Calculated properties

Within DFT-HSE06, the (001) surface of Sr4PtZr3O12 (space group P-1) (ending in Sr2O2 over 2 O, from the bulk band edges) is found to have an IP of 4.31 eV.

Within DFT-HSE06, the (100) surface of tetragonal Pb$_{4}$Zr$_{3}$TiO$_{12}$ (PZT 75/25) (space group I4mm, tetragonal) (Zr$_{3}$TiO$_{8}$ termination above Pb$_{4}$O$_{4}$, from the bulk band edges) is found to have an IP of 6.00 eV.